compound	symmetry	system	method	result
Sr2NF	-	thin film exposing the (11-20) face, roughly 8 Å in thickness, a {110} face of the cubic parent, outermost fluorine substituted with chlorine	DFT (PBE)	mean distance to the nearest neighbour 2.495 Å; height between the outermost atoms 6.617 Å; distance from a replaced site to the nearest atom of the rest of the film 3.106 Å
tetragonal scheelite BiVO4	I41/a	(001) surface, 8.7 Å film	DFT (PBEsol)	mean distance to the nearest neighbour 1.825 Å; distance between the film's outermost nuclei 7.482 Å; shortest distance between two atoms 1.670 Å